r2SCAN+D4 run on SbTe [P-3m1] finished: bulk modulus = 30 GPa
r2SCAN meta-GGA run on Hf4N5 [I4/m] finished: bulk modulus = 228 GPa
r2SCAN meta-GGA run on Pt3Bi2Se2 [No. 12] finished: bulk modulus = 66 GPa
r2SCAN+U run on CeMnTeO6 [P-31c] finished: bulk modulus = 152 GPa
r2SCAN meta-GGA run on CaSi2O5 [No. 55] finished: bulk modulus = 207 GPa; vs lab value: CaSi2O5 (titanite structure, A2/a, C2/c): bulk modulus 178.2 GPa (isothermal, high-pressure phase, K' fixed at 4, high-pressure X-ray diffraction)
r2SCAN meta-GGA run on BaRh2Zn3 [No. 191] finished: bulk modulus = 93 GPa
r2SCAN+U run on ilmenite sodium bismuthate finished: bulk modulus = 68 GPa
r2SCAN meta-GGA run on SrScO(BO3) [Pnma] finished: bulk modulus = 121 GPa
r2SCAN meta-GGA run on Pr4InGe3 [No. 25] finished: bulk modulus = 68 GPa
r2SCAN meta-GGA run on YSc(BO3)2 [No. 148] finished: bulk modulus = 161 GPa
r2SCAN+U run on Ba3SrY8Cu4O20 [Pm] finished: bulk modulus = 134 GPa
r2SCAN meta-GGA run on SrRh6As4 [No. 187] finished: bulk modulus = 179 GPa
r2SCAN meta-GGA run on Gd6C3Cl5 [C2/m] finished: bulk modulus = 52 GPa
r2SCAN meta-GGA run on Sc2MoO6 [No. 150] finished: bulk modulus = 168 GPa
GGA-PBEsol run on V2AlB6 [No. 191] finished: bulk modulus = 266 GPa
r2SCAN meta-GGA run on LiSnP [No. 186] finished: bulk modulus = 34 GPa